Computed values

β-silicon nitride, defect pair of Si-site Al and Si-site Hf, charge 0, spin 1/2, about Cs symmetry, nucleus: N with 3 Si at 1.75 to 1.77 Å, 2.83 Å from the atom with the most spin, mean of 2 alike | HSE06 | isotropic ¹⁴N hyperfine coupling a 8.06 MHz | axial ¹⁴N hyperfine coupling b (A∥ = a + 2b) 5.85 MHz | quadrupole coupling eQVzz/h of ¹⁴N -1.21 MHz | field-gradient asymmetry η 0.12 | net spin on the atom (in its Voronoi cell) 0.103 electrons | net s spin on the atom (in its PAW sphere) 0.004 electrons
amorphous indium gallium zinc oxide with an atomic ratio of In:Ga:Zn = 2:3:1, Ga atom (bonded to 4 O; 3.27 Å from the defect) at an O vacancy holding two H (charge 0; as two H on metals; the missing O was bonded to 1 In and 2 Ga; nearest metals In at 1.9 Å, Ga at 2.0 Å, Ga at 2.5 Å, Ga at 3.2 Å and Ga at 3.6 Å) | HSE06 on r2SCAN geometries (remark: such values missed their lab check; a learned potential made the glass; includes a lasting rearrangement of the glass) | quadrupole coupling C_Q of ⁷¹Ga 21.3 MHz
1L In2SSe2 (α-In2Se3 prototype, bottom→top S-In-Se-In-Se), reversed form, fourfold metal above, in the cell of the polar form with fourfold metal below | HSE06 on r2SCAN+rVV10 geometries (remark: not checked against measurements) | calculated band gap 1.82 eV
a-In-Zn-O (cation ratio In:Zn = 2:1), In atom (bonded to 5 O; 3.73 Å from the defect) at interstitial H (charge +1; as a hydroxyl; nearest metals In at 2.6 Å, In at 2.7 Å, In at 3.0 Å, In at 3.1 Å and In at 3.1 Å) | r2SCAN (remark: not checked against measurements; a learned potential made the glass; includes a lasting rearrangement of the glass; without the cell's charged background, about 0.2 eV higher per unit of positive charge; with the core hole its sign may differ) | initial-state In 1s binding-energy shift (relative to its element's mean in the defect-free film) -0.47 eV | initial-state In 1s binding-energy shift (relative to the same atom without the defect) 0.31 eV
Si3N4 on Si(001), N atom (bonded to 3 Si at 1.66 to 1.83 Å; 3.4 Å from the defect's centre; 2.5 Å into the amorphous Si3N4 from the interface) at an N vacancy (charge +1; 3.2 Å into the amorphous Si3N4 from the interface) in a stack | HSE06 ΔSCF (remark: atoms' shifts narrowly missed their lab check; one small model of the interface) | core-level N 1s binding-energy shift (relative to the mean line inside the amorphous Si3N4 without the defect) 0.74 eV
a-In-Zn-O (cation ratio In:Zn = 1:2), Zn atom (bonded to 4 O; to 5 O without the defect; 3.61 Å from the defect) at an O vacancy holding one H (charge +1; as H on metal; the missing O was bonded to 3 In and 2 Zn; nearest metals Zn at 1.9 Å, In at 2.1 Å, In at 2.5 Å, In at 2.7 Å and Zn at 2.7 Å) | LAK on r2SCAN geometries (remark: such values missed their lab check; a learned potential made the glass) | quadrupole coupling C_Q of ⁶⁷Zn -22.0 MHz
amorphous In-Ga-Zn oxide (In:Ga:Zn = 3:2:1), O atom (bonded to 2 In and 1 Ga; 3.49 Å from the defect) at an O vacancy (charge +2; the missing O was bonded to 1 In, 2 Ga and 1 Zn; nearest metals In at 2.3 Å, Ga at 2.3 Å, Ga at 2.4 Å, Zn at 2.9 Å and Ga at 3.0 Å) | r2SCAN (remark: not checked against measurements; a learned potential made the glass; without the cell's charged background, about 0.2 eV higher per unit of positive charge; with the core hole its sign may differ) | initial-state O 1s binding-energy shift (relative to its element's mean in the defect-free film) -0.05 eV | initial-state O 1s binding-energy shift (relative to the same atom without the defect) 0.07 eV
amorphous In-Ga-Zn oxide (In:Ga:Zn = 2:1:3), O atom (bonded to 2 In and 2 Zn; 2.71 Å from the defect) at an O vacancy with one H 3.7 Å away (charge +1; as H on metal; the missing O was bonded to 3 In and 2 Zn; the metals nearest to the vacant site are Zn at 2.2 Å, In at 2.2 Å, In at 2.3 Å, In at 2.5 Å and Zn at 2.5 Å) | HSE06 on r2SCAN geometries (remark: such values missed their lab check; a learned potential made the glass) | quadrupole coupling C_Q of ¹⁷O 2.66 MHz
α-quartz silica, defect pair of Si-site Hf and Si-site Hf, +1 charge state, S = 1/2, symmetry close to C1 | HSE06 | net spin on all the Hf atoms -0.02 electrons | net spin on all the O atoms 1.02 electrons | net spin on all the Si atoms 0.00 electrons
Ti_3/(2×1)-O/W(110) (θ_O = 0.5 ML, O at 3-fold hollow sites), putative ground state, reactive adsorption included | RPBE (remark: the same calculation in r2SCAN+rVV10 missed its lab check; may include a change of the surface itself; it reacts with the surface, and a lower structure may well be missing) | binding energy per atom against isolated adatoms (positive if bound) 0.97 eV | energy per atom relative to the bulk metal -1.19 eV | binding energy per atom against free atoms (positive if bound) 6.00 eV
a-In-Zn-O (cation ratio In:Zn = 1:1), Zn atom (bonded to 3 O and 1 H; to 4 O without the defect; 1.73 Å from the defect) at an O vacancy holding one H (charge +1; as H on metal; the missing O was bonded to 1 In and 2 Zn; nearest metals Zn at 1.7 Å, Zn at 1.9 Å, In at 2.2 Å, Zn at 3.3 Å and Zn at 3.5 Å) | HSE06 on r2SCAN geometries (remark: such values missed their lab check; a learned potential made the glass) | quadrupole coupling C_Q of ⁶⁷Zn -9.1 MHz
gas-phase oxidative addition Rh(EtCp) + CH4 → RhH(EtCp)(CH3) | ωB97X-D3(BJ) | Hirshfeld charge on the Rh in the product 0.31 e
a-In-Ga-O (cation ratio In:Ga = 3:1), In atom (with a share of the trapped electrons; neighbours O at 2.11, 2.11, 2.26 and 2.42 Å; nearest metal Ga at 2.74 Å; 1.66 Å from the defect) at an O vacancy with one H 3.6 Å away (charge -1; as H on metal; the missing O was bonded to 3 In and 1 Ga; the metals nearest to the vacant site are Ga at 1.3 Å, In at 1.7 Å, In at 2.6 Å, In at 2.6 Å and In at 3.7 Å) | HSE06 ΔSCF on r2SCAN geometries (remark: not checked against measurements; a learned potential made the glass; metals trap two of the electrons, and in HSE06 such forms are almost never as stable as charge +1; without the cell's charged background, about 0.2 eV higher per unit of positive charge) | core-level In 3d binding-energy shift (relative to its element's mean in the defect-free film) -0.70 eV
pre-reaction complex of the gas-phase ligand exchange RhCl3 + SiH(CH3)3 → RhHCl2 + SiCl(CH3)3, multiplicity: singlet | r2SCAN-D4//ωB97X-D3(BJ) (remark: not checked against measurements; a ground state's spin is unsure) | enthalpy at 298 K relative to the separated reactants -145.9 kJ/mol
an extra Co atom in amorphous SiOₓ with x = 1.5, charge 0, mean over cells' lowest sites | r2SCAN (remark: not checked against measurements; the glass is a bond-switching model) | solution energy (against bulk Co) 2.14 eV | solution energy (against a free Co atom) -2.49 eV
amorphous InGaZnO4, reaction In-O + H2S → In-SH + H-O of one molecule with one In-O bond, at one 2.19 Å bond picked as typical, with the attacked In bonded to 6 O, and the leaving O to 4 In at angles of 108°, 112° and 139° to the bond | r2SCAN+rVV10 (remark: a learned potential made the glass; other bonds change too; the attacked bond doesn't fully break) | zero-point correction to the transition-state energy (relative to the free gas and the empty glass) 0.10 eV | zero-point correction to the reaction energy (from the free gas and the empty glass) 0.18 eV
intermediate formed during Al–As scission of AlCl2(H2O)-AsH2 (AlAs model cluster) by OH⁻ in water, 3 further explicit waters, etchant at 1 mol/L, hydrolysis; at this point: with the bond broken and no new group other than water on the metal | B3LYP-D4/C-PCM | Al-As distance (bond to the leaving group) 4.371 Å
HCl-dosed-and-adsorbed Ge(100)(2×1)-H (one H atop each dimer atom, 2.3 HCl taken up per nm²), 1.28 nm^2 surface supercell | r2SCAN+rVV10 (remark: a rebuilt layer, which a real surface needn't reach) | mean Bader charge (added H bonded to 1 Ge) -0.29 e | mean H-Ge bond length (added H bonded to 1 Ge) 1.530 Å
(Ga, Lu)-codoped AlN in the rocksalt structure (12.5% and 12.5% of cation sites, respectively), relaxed lattice parameters and positions (zero stress), one Al36Ga6Lu6N48 SQS, no configurational averaging | r2SCAN+rVV10 | effective coordination number of N 5.7 | mean bond length of N 2.070 Å
first transition state in the aqueous oxidation of the Si-Si bond of Si(SiH3)2(OH)-SiH3 (a cluster model of silicon) by H2O2, 4 further explicit waters, etchant at 1 mol/L, multistep oxidation; at this point: Si-O forms and H transfer | ωB97M-V/SMD//B3LYP-D4 | Si-Si Wiberg bond order (bond to the leaving group) 0.91 | intrinsic atomic orbital charge on the central Si 0.65 e | intrinsic atomic orbital charge on the leaving Si 0.31 e | Si-O Wiberg bond order (forming bond) 0.30
HZO (HfZrO4) (space group Pc), Hf-site Cr, polar orthorhombic phase, Hf and Zr in alternate (001) planes, charge -2, spin 2, about C1 symmetry, nucleus: Zr with 7 O at 2.05 to 2.24 Å, 3.39 Å from the atom with the most spin | HSE06 (remark: hardly checked against measurements for such a metal; the isotropic part is numerically unsure by about 3 MHz; the isotropic part lacks core polarization) | principal ⁹¹Zr hyperfine value (smallest in size) -0.72 MHz | principal ⁹¹Zr hyperfine value (middle in size) -0.81 MHz | principal ⁹¹Zr hyperfine value (largest in size) -1.32 MHz
a-Ga-Zn-O (cation ratio Ga:Zn = 1:1), O atom (bonded to 1 Ga and 3 Zn; to 1 Ga and 2 Zn without the defect; 3.30 Å from the defect) at interstitial H (charge -1; as a hydroxyl; nearest metals Zn at 2.4 Å, Zn at 2.4 Å, Zn at 2.5 Å, Zn at 2.6 Å and Ga at 2.7 Å) | r2SCAN (remark: such values missed their lab check; a learned potential made the glass; metals trap two of the electrons; includes a lasting rearrangement of the glass) | quadrupole coupling C_Q of ¹⁷O -2.58 MHz | field-gradient asymmetry η 0.76
2H-MoS2 (space group P63/mmc), C on S's site next to Ti on Mo's site, 2H polytype, at the measured lattice, charge 0, Cs symmetry, local vibrational mode: the highest of 3 | RPBE | harmonic wavenumber 653 cm-1
the reaction Pt(cyclo[CH2CH2CHCHCH2CHCHCH])* → Pt* + cyclo[CH2CH2CHCHCH2CHCHCH]* on Pt(111) | rev-vdW-DF2 (remark: this method puts whole depositions too far uphill) | reaction energy (each species adsorbed separately) 0.52 eV